According to GGA-PBEsol, hafnium zirconium nitride (HfZrN) (No. 65) (m/n superlattice, m = 1, n = 1) has a heat of formation of -1.4 eV per atom.